Crystal	Symmetry	Method	Result
CaBiIrO₆	P3̄1c	r2SCAN	largest spin moment within a sphere 0.75 μB
Rb₂UOCl₅	I4mm	r²SCAN+U	mean Bader basin volume (Rb) 30.2 Å³; mean Bader basin volume (U) 17.3 Å³; mean Bader basin volume (O) 22.5 Å³; mean Bader basin volume (Cl) 34.1 Å³
CaPd₃Bi₂	C2/m	r2SCAN	elastic constant (C11) 112 GPa; elastic constant (C12) 55.3 GPa; elastic constant (C13) 70.5 GPa; elastic constant (C22) 111 GPa; elastic constant (C23) 50.3 GPa; elastic constant (C33) 109 GPa
Bi4MnFe3O12	P1	r²SCAN+U	gap slope with pressure -24.2 meV/GPa; theoretical gap slope with log volume 2.39 eV; log moment slope with log volume 0.20; hydrostatic bulk modulus 98.7 GPa
Ti3Rh2IrGa3	P-62m	r2SCAN	absorption of a small sphere in water (400 to 700 nm) 9.8 μm²/μm³; absorption of a small sphere in water (700 to 1350 nm) 3.0 μm²/μm³
MgPt₇Bi₂P₂	I4/mmm	r2SCAN	theoretical band gap 0.00 eV
Ca₂Ni₃AlAs₄	P4̄m2	r2SCAN	band centre from the Fermi level (filled shells, As 4p) -4.38 eV
C₄HBr₂NO₂	P2₁/c	HSE06	theoretical least direct gap 2.97 eV; theoretical band gap with spin-orbit coupling 2.95 eV